First-principles data

compound; space group; case; method; result
MgFePdPt; Pmma; Pmma order with 75% unlike pairs; DFT (r2SCAN); formation enthalpy -0.49 eV/atom
rutile vanadium dioxide; P4₂/mnm; -; DFT (PBEsol); "D(E) averaged from about 0.2 eV below to about 0.2 eV above E_F 0.503 states/eV per atom; spin polarization near the Fermi level 83.12 %; maximum spin magnetic moment on a single atom 0.801 Bohr magnetons"